First-principles data

When a neutral Se vacancy in Zn2SSe [P-4m2] (under -1% of biaxial strain in the (001) plane, 32-atom cell) is calculated with LDA, the computed largest energy gap near the Fermi level is 1.564 eV and the computed energy of the lowest unoccupied state relative to the highest occupied state is 1.564 eV.
We ran PBEsol+D3 on GeSiO4 [Cmmm] (under +2% of biaxial strain in the (001) plane ({001} on the underlying tetragonal axes)) and found that its computed largest energy gap near the Fermi level is 2.594 eV and its computed energy of the lowest unoccupied state relative to the highest occupied state is 2.594 eV.
We ran rVV10 on SnPbSSe [Pmc21] and found that its computed largest energy gap near the Fermi level is 0.563 eV and its computed energy of the lowest unoccupied state relative to the highest occupied state is 0.563 eV.
When substitutional vanadium on the molybdenum site in a sheet of ordered W0.5Mo0.5S2 (doped with 25% vanadium, biaxially strained in-plane by +2%) is calculated with PBEsol+U (remark: doubtful: the moment doesn't fit the electron count, so bands are partly filled on this k-mesh), the computed largest energy gap near the Fermi level is 0.611 eV and the computed energy of the lowest unoccupied state relative to the highest occupied state is 0.000 eV.